Computed values

| formula | theory | remark | result |
|---|---|---|---|
| amorphous 71.1HfO2-20.5Ta2O5-8.4GeO2 (mol%) | r2SCAN with HSE06's shift | a learned potential made the glass | theoretical Tauc gap 5.08 eV; refractive index at 633 nm 2.067 |
| a-Ge26Sn8Se45Te21 | r2SCAN with HSE06's shift | a learned potential made the glass; this method failed a lab check: Tauc gap, between like materials | theoretical Tauc gap 0.736 eV |
| a-Ge26Te45Se29 | r2SCAN with HSE06's shift | a learned potential made the glass; this method failed a lab check: Tauc gap, between like materials | theoretical Tauc gap 0.897 eV |
| a-Al0.37Si0.37Zr0.15B0.11O1.012N0.499 | r2SCAN with HSE06's shift | a learned potential made the glass | theoretical Tauc gap 4.11 eV; refractive index at 633 nm 1.860 |
| a-Ge35As20Se45 | r2SCAN with HSE06's shift | a learned potential made the glass; this method failed a lab check: Tauc gap, between like materials | theoretical Tauc gap 1.08 eV |
| amorphous 50.4Al2O3-39.1TiO2-10.5SiO2 (mol%) | r2SCAN with HSE06's shift | a learned potential made the glass | theoretical Tauc gap 4.43 eV; refractive index at 633 nm 1.864 |
| amorphous Hf65Zr26La9 oxynitride with 15% N | r2SCAN with HSE06's shift | a learned potential made the glass | theoretical Tauc gap 3.90 eV; refractive index at 633 nm 2.244 |
| a-SiO0.511N0.992 | r2SCAN with HSE06's shift | a learned potential made the glass | theoretical Tauc gap 4.95 eV; refractive index at 633 nm 1.874 |
| amorphous 63.5HfO2-19.8Nb2O5-16.8TiO2 (mol%) | r2SCAN with HSE06's shift | a learned potential made the glass | theoretical Tauc gap 4.21 eV; refractive index at 633 nm 2.179 |
| amorphous 79.6HfO2-7.5Ta2O5-12.9ZrO2 (mol%) | r2SCAN with HSE06's shift | a learned potential made the glass | theoretical Tauc gap 4.91 eV; refractive index at 633 nm 2.133 |
| amorphous Si65Mg28Zr7 oxide | r2SCAN with HSE06's shift | a learned potential made the glass | theoretical Tauc gap 5.63 eV; refractive index at 633 nm 1.584 |
| a-Al0.64Si0.36O1.307N0.249 | r2SCAN with HSE06's shift | a learned potential made the glass | theoretical Tauc gap 5.68 eV; refractive index at 633 nm 1.692 |
| amorphous Al61Si39 oxynitride with 16% N | r2SCAN with HSE06's shift | a learned potential made the glass | theoretical Tauc gap 5.64 eV; refractive index at 633 nm 1.686 |
| a-Ge46Te41Se13 | r2SCAN with HSE06's shift | a learned potential made the glass; this method failed a lab check: Tauc gap, between like materials | theoretical Tauc gap 0.454 eV |
| a-Si0.83Al0.17O0.572N0.895 | r2SCAN with HSE06's shift | a learned potential made the glass | theoretical Tauc gap 5.00 eV; refractive index at 633 nm 1.842 |
| amorphous Al38Si31B16Mg15 oxynitride with 30% N | r2SCAN with HSE06's shift | a learned potential made the glass | theoretical Tauc gap 5.26 eV; refractive index at 633 nm 1.706 |